| crystal | space group | case | method | result |
|---|---|---|---|---|
| CaYCu3 | Cmcm | - | r2SCAN with the coupling to phonons | electronic heat capacity coefficient calculated with r2SCAN, after any correction for spin-orbit interaction 11.90 mJ/(mol K²) |
| Cu4NaSe3 | P4/mmm, No. 123 | - | DFT-r2SCAN | volumetric mass density 5.85 g/cm3; E_hull (compound itself excluded from the hull) 36 meV/atom; cohesive energy per atom 3.41 eV/atom; D(E_F) 0.36 per eV per atom |
| YScV2O8 | I-4m2 | - | DFT-r2SCAN | G-modulus 54 GPa; elastic modulus (E) 145 GPa |
| PtSO4 | C2/c | - | DFT-HSE06 | phonon thermal conductivity in the direction of highest conductivity at room temperature from HSE06 Boltzmann transport calculations 14.41 W/mK |
| Au2PtLa | C2/c, No. 15 | (11-1) surface | DFT-r2SCAN | surface formation energy 1.0 J/m^2 |
| BiScCa | P4/nmm, No. 129 | - | DFT-r2SCAN | bulk elastic modulus 46 GPa |
| BeHgSe2 | I-42d, No. 122 | - | an optimally tuned hybrid (PBE-based, with a spin-orbit correction) | calculated difference between the minimum direct gap and the fundamental gap with the optimally tuned hybrid functional 0.00 eV |
| InCa2PN4 | Pmn2_1, No. 31 | - | DFT-HSE06 | V/N 14 Å^3/atom |
| Pt3Se4 | R-3m, No. 166 | - | DFT-r2SCAN | V/N 21 Å^3/atom |
| 3R-CaSi2 | - | (10-11) surface | r2SCAN+rVV10 | workfunction 4.2 eV |
| PbLi2SiS4 | I-42m, No. 121 | - | DFT-r2SCAN | bulk elastic modulus 46 GPa |
| GaO | Imm2 | - | r2SCAN+rVV10 | volumetric mass density 4.71 g/cm3; E_hull (compound itself excluded from the hull) 45 meV/atom; cohesive energy per atom 4.66 eV/atom |
| AgPtF6 | P-1 | - | DFT-HSE06 | calculated smallest direct band-gap energy E_g,dir 1.79 eV |
| Sn5Te4S | R3m, No. 160 | - | HSE06+D3 | total magnetic moment per atom 0.0 Bohr magnetons per atom |
| Al2CuAgTe4 | I-4, No. 82 | - | r2SCAN, harmonic | lowest optical phonon frequency ω_opt(Γ) in r2SCAN (< 0 if imaginary) 45 cm^-1; max. phonon frequency at q = 0 (r2SCAN, without NAC) 320 cm^-1; r2SCAN minimum phonon frequency ω_min over cell-doubling modes (< 0 if imaginary) 35 cm^-1; phonon ω_min (r2SCAN, negative if imaginary, else 0) 0 cm^-1; maximum phonon frequency (r2SCAN) 331 cm^-1; avg. phonon freq. (DFT, r2SCAN) 149 cm^-1 |
| PtPbSe | Pca2_1, No. 29 | - | HSE06 with spin-orbit coupling | E_g (HSE06+SOC) 0.00 eV |
| TiCu4Te4 | I-42m, No. 121 | (001) surface | r2SCAN+rVV10 | surface formation energy 0.6 J/m^2 |
| La2SeF4 | R-3m, No. 166 | - | DFT-r2SCAN | total magnetic moment per atom 0.0 Bohr magnetons per atom |
| Hf5K4O12 | P-3m1, No. 164 | - | DD-r2SCANH with spin-orbit coupling | calculated band-gap energy 5.9 eV |
| NiAs-type ScTe | - | - | r2SCAN+rVV10 | E_form -1.4 eV/atom |
| Ta15Ba2O32 | R-3, No. 148 | - | DFT-r2SCAN | avg. imaginary dielectric constant from band-to-band transitions (800–2500 nm) 1.6; volume-normalized absorption cross-section of a small spherical particle in water, averaged over λ = 700–1350 nm 1.62 μm² per μm³; volume-normalized absorption cross-section of a small spherical particle in water, averaged over λ = 400–700 nm 9.3 μm² per μm³ |
| Ag2BaO2 | I4_1/amd, No. 141 | - | DFT-r2SCAN | volumetric mass density 6.88 g/cm3; E_hull (compound itself excluded from the hull) 16 meV/atom; cohesive energy per atom 3.96 eV/atom |
| Pb2CdBeAs4 | I-42m, No. 121 | - | r2SCAN+rVV10 | E_form -0.1 eV/atom |
| InRbTe2 | I4/mcm, No. 140 | (301) surface | r2SCAN+rVV10 | surface formation energy 0.4 J/m^2 |